crystal & symmetry & functional & remark & top optical phonon [cm-1] \\
\hline
monoclinic Ba₂Au₂HfS₅ & C2/m & GGA-PBEsol & without LO-TO splitting & 323 \\